Simulation summary

Task: estimate the transition-state theory on RPBE//r2SCAN+rVV10 result for the reaction O-H* + O-InMe2* → (O)2InMe* + CH4 (later ligand exchange; following O-H* + InMe3 → O-InMe2* + CH4; the grafted In is bonded to one O of the surface) on a-SiO2 surface, OH coverage 4.1 nm⁻² (1.45 nm² surface cell) (remark: r2SCAN+rVV10 missed its lab check on barriers; one patch of a glass that a learned potential made).
Answer: log10 of k in 1/s for the activated step at a temperature of 100 °C 0.4, log10 of k in 1/s for the activated step at a temperature of 200 °C 2.9, log10 of k in 1/s for the activated step at a temperature of 300 °C 4.6 and log10 of k in 1/s for the activated step at a temperature of 400 °C 5.8

Task: estimate the transition-state theory on HSE06-D3(BJ)//r2SCAN+rVV10 with a ωB97M-V cluster correction result for the reaction GeCl2(g) + Cl* → GeCl3* (insertion in a surface bond) at a surface Si atom on chlorine-terminated Si(001)-2×1 surface (2.36 nm² supercell) (remark: not checked against measurements).
Answer: log10 surface reaction rate constant (s⁻¹, from the adsorbed state, 800 °C) 6.5 and log10 surface reaction rate constant (s⁻¹, from the adsorbed state, 1000 °C) 7.3